CsK2Sb (space group Fm-3m) by r2SCAN+rVV10 -> volumetric mass density 3.54 g/cc, formation energy ΔE_cp relative to the most competing phases -33 meV per atom, cohesive energy 1.95 eV/atom